Simulation summary

We ran vdW-DF2 on hexagonal Mo3VS8 (P-6m2) (-1.5% biaxial strain parallel to (0001)) and found that its total magnetic moment per atom is 0.08 μ_B/atom. When rhombohedral Er2SbSe (R-3m) is calculated with PET-OMat-S (machine-learned potential), the E_f is -1.39 eV atom⁻¹. We ran r2SCAN on Li2HgSiSe4 (Ama2) and found that its E_f is -0.84 eV atom⁻¹. We ran MS-PBEl on TiMoTaC3 (C2/m) and found that its reflectance (589 nm) is 41.63 %, its refractive index at a wavelength of 589 nm is 2.619, its extinction coefficient k at 589 nm is 2.203, its refractive index at a wavelength of 193 nm is 2.006 and its extinction coefficient k at 193 nm is 2.457.